Simulation summary

We ran hybrid DFT (HSE06) on rocksalt titanium carbide (+1% uniaxial strain along [110], other dimensions held) and found that its calculated energy gap is 0.0 eV.
When PdCdCu$_3$ [C2/c] is calculated with MACE-MPA-0 (machine-learned potential), the Hill-averaged shear modulus G$_H$ is 36.54 GPa, the Hill Young's modulus E$_H$ is 99.48 GPa, the VRH Poisson's ratio is 0.361, the polycrystalline longitudinal sound velocity is 4.214 km s⁻¹, the isotropic aggregate V$_S$ is 1.964 km s⁻¹ and the Debye temperature from elastic wave velocities is 270.9 K.
We ran hybrid DFT (HSE06) on Hf$_5$TiRh$_8$In$_2$ [P2/m] (-2.4% biaxial strain in the (100) plane) and found that its N(E) within ~0.4 eV of E$_F$ is 0.467 states/eV per atom.
We ran DFT (LDA) on HfNb$_2$In [P4/mmm] and found that its calculated energy gap is 0.0 eV.
We ran r2SCAN50 on MoBiF$_6$ [R$\bar{3}$] and found that its calculated energy gap is 7.3 eV.
When Zn2InSb2 [I4/mmm] (-2.4% biaxial strain in the (110) plane) is calculated with DFT-PBEsol, the volume per atom is 23 Å³/atom.
We ran PBEsol+DMFT on WMoSSe$_2$Te [P3m1] and found that its maximum PM-phase persistent d-shell moment is 0.099 μB, its maximum short-time (τ = 0) d-shell moment is 1.762 μB and its quasiparticle mass enhancement factor m*/m$_b$ is 1.032.
We ran hybrid DFT (HSE06) on plutonium dodecaboride [Fm$\bar{3}$m] (+2% uniaxial strain along [001]) and found that its calculated energy gap is 0.0 eV.
When silver gallium selenide [P4$_2$/m] (on the lattice of AuGaSe2) is calculated with DFT-PBEsol, the average electron effective mass is 0.78 m_0.
We ran EAM (force field) on Fe$_7$Ni [Pmmm] (-0.75% biaxial strain in the (001) plane) and found that its volume per atom is 11 Å³/atom.
When Sr$_2$Pt$_6$Si [C2/m] (+3% uniaxial strain along [100]) is calculated with DFT (r2SCAN), the lattice parameter along the a axis is 10.13 angstrom, the b-axis length is 5.659 angstrom, the c lattice constant is 6.133 angstrom, the crystal density is 13.47 g/cm^3, the mean nearest-neighbour (NN) spacing is 2.576 angstrom and the shortest Pt–X distance (X in the first shell) is 2.454 angstrom.
We ran HISS on C$_3$S$_8$ [P$\bar{1}$] and found that its calculated direct gap E$_g$,dir is 3.014 eV.
We ran hybrid DFT (HSE06) on PtAl$_4$Sn [P4/mmm] and found that its calculated energy gap is 0.0 eV.
We ran DFT (r2SCAN) on SrCa$_5$Pt$_3$Li$_3$ [Cm] (at 2 GPa) and found that its lattice parameter along the a axis is 7.309 angstrom, its b-axis length is 12.66 angstrom, its c lattice constant is 7.270 angstrom, its crystal density is 4.687 g/cm^3, its mean nearest-neighbour (NN) spacing is 2.726 angstrom and its shortest Li–X distance (X in the first shell) is 2.415 angstrom.
When C$_4$O$_2$Se$_4$ [P2$_1$/c] (+1.5% biaxial strain in the (010) plane, other dimensions held) is calculated with EV93, the average electron effective mass is 2.15 m_0.
We ran MVS on IAtCl$_2$ [P$\bar{1}$] and found that its calculated energy gap is 1.0 eV.